First-principles data

formula  space group  method  remark  E$_{form}$ [eV atom⁻¹]
YZnAs  P$\bar{6}$m2, No. 187  r2SCAN  -  -0.86
Cs2MgCdAsP  I212121  r2SCAN  -  -0.67
ScHBrI  R3m, No. 160  RPA@r2SCAN  doubtful: it includes the strain energy of another functional's geometry  -1.38
Mg$_4$BiSbN$_6$  Cm, No. 8  PET-OMat-S+D3(BJ) (machine-learned potential)  -  -0.37
Sc3Co6CdIn2  C2/m  BEEF-vdW  -  -0.13
Cd3IrAu2  P4/mmm  HSE06  doubtful: it includes the strain energy of another functional's geometry  -0.07
Ba$_2$Hg  I4/mmm, No. 139  PBEsol  -  -0.42
MoP  Cmcm  PBEsol  -  -0.48
Zr$_6$AlGa$_2$C$_3$  C2/m, No. 12  AM05  doubtful: it includes the strain energy of another functional's geometry  -0.73
Fe$_2$Pt$_3$  I4/mmm, No. 139  PBEsol  -  -0.20
Au$_2$Cu$_2$Sn  I4mm, No. 107  LDA  -  -0.01
Mg3Pd4Zn2  P-3m1  PET-MAD-S 1.6 (machine-learned potential)  -  -0.61
Sr$_2$LuSbO$_6$  C2/m, No. 12  PBEsol  -  -2.76
Nb2CrRu  Fm-3m  r2SCAN+rVV10  doubtful: it includes the strain energy of another functional's geometry  -0.14
Rb$_4$CsH$_5$  R$\bar{3}$m, No. 166  TM  -  -0.22
Sr$_2$CaMgZn$_2$N$_4$  Amm2, No. 38  PBEsol  -  -0.52
In2Ge2Ga2Te3Se3  Amm2  r2SCAN  -  -0.25
ScAgCuSn  F$\bar{4}$3m, No. 216  LDA  doubtful: it includes the strain energy of another functional's geometry  -0.33
NbPd$_2$Zn$_3$  P4mm, No. 99  r2SCAN  -  -0.34
YSc2In3S6  C2/m  r2SCAN+rVV10  -  -1.61
TaNi2Cu  P4/mmm  r2SCAN  -  -0.09
Sc$_2$ZnAl$_3$  Pmm2, No. 25  AM05  doubtful: it includes the strain energy of another functional's geometry  -0.46
CsKTa$_2$O$_6$  Fm$\bar{3}$m, No. 225  BLYP  doubtful: it includes the strain energy of another functional's geometry  -2.71
Ag4TiTeS3  Cm  PET-OMat-S (machine-learned potential)  -  -0.43